Simulation summary

| Crystal | Symmetry | Method | Formation energy from the elements [eV atom⁻¹] |
|---|---|---|---|
| Cu2AgAsSe3S | #8 | r2SCAN | -0.19 |